First-principles data

Q: What does binary-encounter-Bethe (BEB) theory on Hartree-Fock orbitals with an ωB97M-V threshold give for gaseous CoF2(OH) (name: difluoro(hydroxo)cobalt) (remark: not checked against measurements)?
A: The ⟨σ_ion v⟩ for Maxwellian electrons at kT_e = 2 eV is 1.7e-17 m³/s and the ⟨σ_ion v⟩ for Maxwellian electrons at kT_e = 3 eV is 2.7e-16 m³/s.

Task: estimate the binary-encounter-Bethe (BEB) theory on G0W0 levels//ωB97X-D3(BJ) result for gaseous SiCl(OH)2 (name: chlorodihydroxosilicon) (remark: not checked against measurements).
Answer: ⟨σ_ion v⟩ for Maxwellian electrons at kT_e = 2 eV 2.2e-16 m³/s, ⟨σ_ion v⟩ for Maxwellian electrons at kT_e = 3 eV 1.8e-15 m³/s, ⟨σ_ion v⟩ for Maxwellian electrons at kT_e = 5 eV 1.2e-14 m³/s and ⟨σ_ion v⟩ for Maxwellian electrons at kT_e = 10 eV 6.6e-14 m³/s

Task: estimate the binary-encounter-Bethe (BEB) theory on Hartree-Fock orbitals with an ωB97M-V threshold result for gaseous Ni(C2H4)(CO) (name: carbonyl(ethylene)nickel) (remark: not checked against measurements; its ionization threshold is unsure).
Answer: ⟨σ_ion v⟩ for Maxwellian electrons at kT_e = 2 eV 4.8e-16 m³/s and ⟨σ_ion v⟩ for Maxwellian electrons at kT_e = 3 eV 2.7e-15 m³/s

Q: What does binary-encounter-Bethe (BEB) theory on G0W0 levels//ωB97X-D3(BJ) give for gaseous BF2(NH2) (name: aminodifluoroborane) (remark: not checked against measurements)?
A: The ⟨σ_ion v⟩ for Maxwellian electrons at kT_e = 2 eV is 4.1e-17 m³/s, the ⟨σ_ion v⟩ for Maxwellian electrons at kT_e = 3 eV is 4.7e-16 m³/s, the ⟨σ_ion v⟩ for Maxwellian electrons at kT_e = 5 eV is 4.2e-15 m³/s and the ⟨σ_ion v⟩ for Maxwellian electrons at kT_e = 10 eV is 3e-14 m³/s.

Task: estimate the binary-encounter-Bethe (BEB) theory on Hartree-Fock orbitals with an ωB97M-V threshold result for gaseous RuOBr (name: bromooxoruthenium) (remark: not checked against measurements; its ionization threshold is unsure; a ground state's spin is unsure).
Answer: ⟨σ_ion v⟩ for Maxwellian electrons at kT_e = 2 eV 3.3e-16 m³/s

Task: estimate the binary-encounter-Bethe (BEB) theory on G0W0 levels//ωB97X-D3(BJ) result for gaseous HfF4(NCMe) (name: (acetonitrile)tetrafluorohafnium) (remark: not checked against measurements).
Answer: ⟨σ_ion v⟩ for Maxwellian electrons at kT_e = 2 eV 6.1e-17 m³/s, ⟨σ_ion v⟩ for Maxwellian electrons at kT_e = 3 eV 9.3e-16 m³/s, ⟨σ_ion v⟩ for Maxwellian electrons at kT_e = 5 eV 9.6e-15 m³/s and ⟨σ_ion v⟩ for Maxwellian electrons at kT_e = 10 eV 6.9e-14 m³/s

Task: estimate the binary-encounter-Bethe (BEB) theory on G0W0 levels//ωB97X-D3(BJ) result for gaseous GaCl2(dmp) (name: dichloro(3-dimethylaminopropyl)gallium) (remark: not checked against measurements).
Answer: ⟨σ_ion v⟩ for Maxwellian electrons at kT_e = 2 eV 5.6e-16 m³/s, ⟨σ_ion v⟩ for Maxwellian electrons at kT_e = 3 eV 5e-15 m³/s, ⟨σ_ion v⟩ for Maxwellian electrons at kT_e = 5 eV 3.4e-14 m³/s and ⟨σ_ion v⟩ for Maxwellian electrons at kT_e = 10 eV 1.8e-13 m³/s

Q: What does binary-encounter-Bethe (BEB) theory on G0W0 levels//ωB97X-D3(BJ) give for gaseous SiF4(PMe3) (name: tetrafluoro(trimethylphosphine)silicon) (remark: not checked against measurements)?
A: The ⟨σ_ion v⟩ for Maxwellian electrons at kT_e = 2 eV is 1.6e-16 m³/s, the ⟨σ_ion v⟩ for Maxwellian electrons at kT_e = 3 eV is 1.8e-15 m³/s, the ⟨σ_ion v⟩ for Maxwellian electrons at kT_e = 5 eV is 1.5e-14 m³/s and the ⟨σ_ion v⟩ for Maxwellian electrons at kT_e = 10 eV is 1e-13 m³/s.

Q: What does binary-encounter-Bethe (BEB) theory on G0W0 levels//ωB97X-D3(BJ) give for gaseous W(tBu)F5 (name: (tert-butyl)pentafluorotungsten) (remark: not checked against measurements)?
A: The ⟨σ_ion v⟩ for Maxwellian electrons at kT_e = 2 eV is 1.7e-16 m³/s, the ⟨σ_ion v⟩ for Maxwellian electrons at kT_e = 3 eV is 1.9e-15 m³/s, the ⟨σ_ion v⟩ for Maxwellian electrons at kT_e = 5 eV is 1.7e-14 m³/s and the ⟨σ_ion v⟩ for Maxwellian electrons at kT_e = 10 eV is 1.1e-13 m³/s.

Q: What does binary-encounter-Bethe (BEB) theory on Hartree-Fock orbitals with an ωB97M-V threshold give for gaseous Sr(O2CH)2 (name: bis(formato)strontium) (remark: not checked against measurements)?
A: The ⟨σ_ion v⟩ for Maxwellian electrons at kT_e = 2 eV is 1.4e-16 m³/s and the ⟨σ_ion v⟩ for Maxwellian electrons at kT_e = 3 eV is 1.4e-15 m³/s.

Q: What does binary-encounter-Bethe (BEB) theory on G0W0 levels//ωB97X-D3(BJ) give for gaseous TaCl2(OMe) (name: dichloro(methoxo)tantalum) (remark: not checked against measurements; spin-contaminated)?
A: The ⟨σ_ion v⟩ for Maxwellian electrons at kT_e = 2 eV is 1.3e-15 m³/s, the ⟨σ_ion v⟩ for Maxwellian electrons at kT_e = 3 eV is 6.5e-15 m³/s, the ⟨σ_ion v⟩ for Maxwellian electrons at kT_e = 5 eV is 3.1e-14 m³/s and the ⟨σ_ion v⟩ for Maxwellian electrons at kT_e = 10 eV is 1.3e-13 m³/s.

Q: What does binary-encounter-Bethe (BEB) theory on G0W0 levels//ωB97X-D3(BJ) give for gaseous Sn(OMe)4 (name: tetramethoxotin) (remark: not checked against measurements)?
A: The ⟨σ_ion v⟩ for Maxwellian electrons at kT_e = 2 eV is 3.7e-16 m³/s, the ⟨σ_ion v⟩ for Maxwellian electrons at kT_e = 3 eV is 3.4e-15 m³/s, the ⟨σ_ion v⟩ for Maxwellian electrons at kT_e = 5 eV is 2.5e-14 m³/s and the ⟨σ_ion v⟩ for Maxwellian electrons at kT_e = 10 eV is 1.4e-13 m³/s.

Task: estimate the binary-encounter-Bethe (BEB) theory on G0W0 levels//ωB97X-D3(BJ) result for gaseous HfMe(NMe2)2 (name: bis(dimethylamido)(methyl)hafnium) (remark: not checked against measurements).
Answer: ⟨σ_ion v⟩ for Maxwellian electrons at kT_e = 2 eV 2.3e-15 m³/s, ⟨σ_ion v⟩ for Maxwellian electrons at kT_e = 3 eV 1.1e-14 m³/s, ⟨σ_ion v⟩ for Maxwellian electrons at kT_e = 5 eV 5.1e-14 m³/s and ⟨σ_ion v⟩ for Maxwellian electrons at kT_e = 10 eV 2.1e-13 m³/s

Task: estimate the binary-encounter-Bethe (BEB) theory on G0W0 levels//ωB97X-D3(BJ) result for gaseous SiHF (name: fluorosilylene) (remark: not checked against measurements).
Answer: ⟨σ_ion v⟩ for Maxwellian electrons at kT_e = 2 eV 1.8e-16 m³/s, ⟨σ_ion v⟩ for Maxwellian electrons at kT_e = 3 eV 1.3e-15 m³/s, ⟨σ_ion v⟩ for Maxwellian electrons at kT_e = 5 eV 7.4e-15 m³/s and ⟨σ_ion v⟩ for Maxwellian electrons at kT_e = 10 eV 3.5e-14 m³/s

Task: estimate the binary-encounter-Bethe (BEB) theory on G0W0 levels//ωB97X-D3(BJ) result for gaseous BF(OH) (name: fluoro(hydroxo)boron) (remark: not checked against measurements).
Answer: ⟨σ_ion v⟩ for Maxwellian electrons at kT_e = 2 eV 8.4e-17 m³/s, ⟨σ_ion v⟩ for Maxwellian electrons at kT_e = 3 eV 6.5e-16 m³/s, ⟨σ_ion v⟩ for Maxwellian electrons at kT_e = 5 eV 4.4e-15 m³/s and ⟨σ_ion v⟩ for Maxwellian electrons at kT_e = 10 eV 2.6e-14 m³/s

Q: What does binary-encounter-Bethe (BEB) theory on G0W0 levels//ωB97X-D3(BJ) give for gaseous PhCHO (name: benzaldehyde) (remark: not checked against measurements)?
A: The ⟨σ_ion v⟩ for Maxwellian electrons at kT_e = 2 eV is 4.2e-16 m³/s, the ⟨σ_ion v⟩ for Maxwellian electrons at kT_e = 3 eV is 3.3e-15 m³/s, the ⟨σ_ion v⟩ for Maxwellian electrons at kT_e = 5 eV is 2.2e-14 m³/s and the ⟨σ_ion v⟩ for Maxwellian electrons at kT_e = 10 eV is 1.1e-13 m³/s.